First-principles data

crystal, symmetry, case, functional, remark, result
Ho5CuS4, "C2/m, #12", neutral Cu-site vacancy, DFT-r2SCAN, 4f moments left out, change of the net moment by a vacancy 0.00 μB
CuHg2InSe4, I-42m, -, r2SCAN+rVV10, -, net moment 0.00 μB per atom